Computed values

CsCl-type RhBe; linear response in PBEsol; electron-phonon interaction constant λ: 0.36
HfSn2SeS5 (P3m1); r2SCAN+rVV10; V/N: 23.3 A^3/atom
LaMoBO6 (P21); HSE; low-frequency dielectric constant: 15.0
Na3Sn2Cl7 (P1); r2SCAN+rVV10; formation energy from the elements: -1.64 eV/atom
HgGaBSe4 (Pc), gap: G0W0, wavelength: 589, thickness: 500; r2SCAN+rVV10 with independent particles and G0W0's gap, at long wavelengths; static refractive index in the independent-particle approximation: 2.78; zero-frequency birefringence at the independent-particle level: 0.165
Sr2Ga2I (R-3m); GGA-PBEsol; smallest principal value of the phonon-limited resistivity tensor at 300 K: 63.35 μΩ-cm; ρ_max/ρ_min over crystal directions: 2.29; resistivity due to phonon scattering at 77 K, calculated with Ziman's formula: 15.71 μΩ-cm; phonon-limited (1/ρ)(dρ/dT) at T = 300 K: 0.35 % per K; τ_Drude(300 K): 13.3 fs; unscreened plasma energy ħω_p calculated with the PBEsol functional: 2.17 eV
Cu2As3P (P-1); DD-r2SCANH with spin-orbit coupling; computed electronic band gap: 0.97 eV
Rb2GeCl2F4 (I4/mmm); HSE; V/N: 21.9 A^3/atom
Lu2Pd2Pb (P4/mbm); r²SCAN; density: 12.02 g cm⁻³; signed distance to the hull of all other phases (positive above): -39 meV per atom; cohesive energy (E_coh): 4.80 eV/atom; Fermi-level density of states: 0.52 per eV per atom
CsCl-type CsH (Pm-3m), temperature: 300, carriers: holes, doping: 19; r²SCAN; AMSET hole mobility along the second-best axis at 300 K: 117 cm²/(V s); fraction of hole scattering due to polar phonons in the pure crystal at 300 K: 95 %; inverse hole lifetime due to polar phonons in the impurity-free crystal at 300 K: 24.6 per ps; AMSET-calculated mobility at 300 K for a hole concentration of 10¹⁹ cm⁻³: 85 cm²/(V s); AMSET electrical conductivity at 300 K for a hole concentration of 10¹⁹ cm⁻³: 136 S/cm; peak p-type ZT at 300 K with an assumed lattice thermal conductivity: 0.13
Rb2SnO2 (P212121); r2SCAN+rVV10 with independent particles and HSE06's gap, at long wavelengths; zero-frequency birefringence at the independent-particle level: 0.063; static refractive index in the independent-particle approximation: 1.92
CdZnSi2As4 (P2221); HSE; computed E_g (direct): 1.65 eV; density: 4.85 g cm⁻³; signed distance to the hull of all other phases (positive above): 5 meV per atom
tungsten sulfoselenide (WSeS) (P-6m2); the Wannier-Mott model (on r2SCAN's masses and permittivity); effective Bohr radius of the Mott-Wannier exciton: 17.3 Å; exciton binding energy in the hydrogenic Wannier model: 0.039 eV
aluminum arsenite (AlAsO3) (P-31m); r2SCAN+D4; V/N: 15.5 A^3/atom
Ca2Pd4P3 (I-4m2); r²SCAN; solar absorptivity of a planar surface: 49 %; plasmonic figure of merit −ε′/ε″ at 800 nm: 0.00; reflectance R at λ = 800 nm: 53 %; light transmittance τ_v of a layer of thickness 10 nm under daylight illumination: 36 %; polarization contrast in reflectance at 800 nm: 1 points; middle principal plasma frequency normalised by the highest: 1
Cu2FeGaS4 (I-4); r2SCAN+rVV10; largest atomic magnetic moment: 3.48 μB; saturation magnetization: 0.00 T; E(lowest non-FM order) − E(FM): -76 meV per magnetic atom
Ac3InN (Pm-3m); r²SCAN; magnetization M: 0.00 μB/atom
RbCo2P2 (I4/mmm); r²SCAN; intrinsic resistivity at 300 K: 18.3 μΩ-cm
chalcopyrite zinc germanium arsenide; r²SCAN; formation energy from the elements: -0.23 eV/atom; vs observed: formation enthalpy = -73.2 kJ/mol
Nb6RhPd (Pm-3); r2SCAN+rVV10; formation energy from the elements: -0.24 eV/atom
LaRu2B2 (Fddd); r²SCAN; formation energy from the elements: -0.59 eV/atom
YSi2 (P6/mmm); r2SCAN+rVV10; magnetization M: 0.00 μB/atom
K2NaSbSe4 (I-42m); r2SCAN+rVV10; magnetization M: 0.00 μB/atom
Cs3BaHTe2 (I4mm); r²SCAN; density: 4.46 g cm⁻³; signed distance to the hull of all other phases (positive above): 71 meV per atom; cohesive energy (E_coh): 2.73 eV/atom
GaPN2 (Pc); HSE; formation energy from the elements: -0.35 eV/atom
LuInF6 (Fm-3m), gap: HSE06, wavelength: 300, thickness: 500; r2SCAN with independent particles and HSE06's gap, at 300 nm; sub-direct-gap refractive index n(300 nm): 1.40; double refraction at 300 nm (if that is longer than the direct-gap wavelength): 0.000
LaNi2Sb2 (I4/mmm); r²SCAN; formation energy from the elements: -0.69 eV/atom
PtP2O7 (P21/c); r²SCAN; computed E_g (direct): 1.99 eV
Li2PdH4 (I41/acd); r2SCAN+rVV10; density: 3.26 g cm⁻³; cohesive energy (E_coh): 2.78 eV/atom
Cs3Nb(O2)4 (I-42m); r2SCAN with independent particles and HSE06's gap, where absorption reaches 1 per μm (remark: by direct transitions alone, 0.19 eV above the indirect gap); photon energy at which the absorption coefficient reaches 1 μm⁻¹: 4.86 eV
SrPbSn (Cmcm); r2SCAN+rVV10; V/N: 31.4 A^3/atom
RbK2As (Fm-3m); r2SCAN+rVV10 with independent particles and r2SCAN+rVV10's gap, where absorption reaches 1 per μm (remark: by direct transitions alone, 0.07 eV above the indirect gap); photon energy at which the absorption coefficient reaches 1 μm⁻¹: 1.39 eV